Compound	Space group	Case	Method	Remark	Result
tritin tetroxide	#14	copper replacing tin (6-fold site), 1 in 12	r2SCAN+rVV10	-	substitutional energy 4.90 eV
Ti2TaCo3	Imma	(001) surface, 5.9 Å film	DFT (PBEsol)	-	surface energy σ 2.48 J m⁻²
FeTi2Si2 (010) surface	#12	7.5 Å film	r2SCAN+rVV10	doubtful: it includes the strain energy of another functional's geometry	surface energy σ 2.63 J m⁻²
NaAlSe2	#122	neutral selenium vacancy, 32-atom cell, from the pure elements	hybrid DFT (HSE06)	-	E_f 3.28 eV